Simulation summary

r2SCAN meta-GGA predicts that BaAcNi3As3O (space group No. 129) has a middle plasma frequency divided by the lowest of 12.6.
r2SCAN meta-GGA gives Ti20Al12N13 (space group No. 156) a middle plasma frequency divided by the lowest of 12.1.